Calculated properties

AlIr3 [#140], -1% biaxial strain in the (001) plane by PBEsol → V/N 13.8 Å3/atom
Bi3CoRh4La2 [#115] by r²SCAN → V/N 22.0 Å3/atom
NiSn2F6 [#147], spins alternating (0001) planes by HSE06 (remark: doubtful: it includes the strain energy of another functional's geometry) → total energy relative to the FM-initialised calculation 3.63 meV per Ni atom
Na2Mo2O7 [P-1] by HSE06 → calculated VBM–CBM gap 4.82 eV
NiCs2F4 [#139] by MACE-MPA-0 (machine-learned potential) → G_Hill 17.46 GPa, Young's modulus (Voigt–Reuss–Hill average) 45.04 GPa, highest Γ-point phonon frequency of the simulation cell 379.6 cm⁻¹, Poisson's ratio (Voigt–Reuss–Hill average) 0.290, vL (polycrystal) 3.496 km/s, transverse acoustic velocity vT in polycrystalline form 1.902 km/s
Co3Cr [#47] by PBEsol (remark: doubtful) → bulk modulus K 259 GPa
Al6CoLa [#123] by HSE03 → elastic constant C33 164.4 GPa, elastic constant C44 54.14 GPa, Poisson's ratio (Voigt–Reuss–Hill average) 0.246, vL (polycrystal) 6.378 km/s, transverse acoustic velocity vT in polycrystalline form 3.702 km/s, elastic-constant Debye temperature TD 462.7 K
Al3In3Se2Te4 [#8] by r²SCAN+D3(BJ) → V/N 32.1 Å3/atom
AlPtZr [#189], -3% uniaxial strain along [1-100] by CHGNet 0.3.0 (machine-learned potential) → V/N 17.9 Å3/atom
ordered Sn0.5Ge0.5Pb2 [#164], at 1 GPa by r²SCAN → lattice constant a 4.628 angstrom, c-axis length 23.49 angstrom, theoretical density 7.775 g/cm³, ⟨dNN⟩ 2.835 angstrom, shortest bond length from Pb to its first coordination sphere 2.732 angstrom, maximum first-shell Pb–neighbour separation r_max 2.951 angstrom
HgCs2Se2 [#12], +2.4% biaxial strain in the (001) plane, other dimensions held by PBEsol → conduction-band effective mass 0.37 m_0
Mg2Sn2PbTe5 [#107], +2% uniaxial strain along [110] by PBEsol → V/N 30.3 Å3/atom
Sn2Pb2MgSe5 [#160] by PET-OMAD-S (machine-learned potential) → G_Hill 24.42 GPa, Young's modulus (Voigt–Reuss–Hill average) 63.27 GPa, elastic constant C11 78.53 GPa, elastic constant C12 30.77 GPa, elastic constant C13 42.70 GPa, elastic constant C33 75.76 GPa
Fe3Ta2Hf [#123] by MACE-MPA-0 (machine-learned potential) → elastic constant C44 72.31 GPa, Poisson's ratio (Voigt–Reuss–Hill average) 0.314, vL (polycrystal) 4.538 km/s, transverse acoustic velocity vT in polycrystalline form 2.365 km/s, elastic-constant Debye temperature TD 322.0 K
Al2Pt3Ni2Nb [#156] by PBEsol → E_f -0.59 eV per atom
Mn5Co [Pmmm] by r²SCAN → density of states within about 0.2 eV of the Fermi energy 0.924 states/eV per atom